According to DD-PBE0 on HSE06 geometries, a H–Sc defect pair (Hᵢ–Sc_Hf) in ferroelectric orthorhombic HfO₂ (charge -1, spin 1/2, about C1 symmetry, nucleus: O with 4 Hf at 2.11 to 2.27 Å, 2.7 Å from the atom with the most spin) (remark: this charge is never the stable one; the electron may be partly the host's own) has an isotropic ¹⁷O HFCC of -22.1 MHz, a uniaxial hyperfine constant b of the oxygen-17 nucleus (A∥ = a + 2b) of -8.10 MHz and a ∫(ρ↑ − ρ↓) dV over the atom's Voronoi cell of 0.074 electrons.